Simulation summary

compound & symmetry & theory & average distance between Na and its 15 nearest neighbours [Å] & average distance between K and its 15 nearest neighbours [Å] \\
\hline
monoclinic As2 Cu2 K3 Na1 & Pm & DFT-HSE06 & 3.608 & 3.623 \\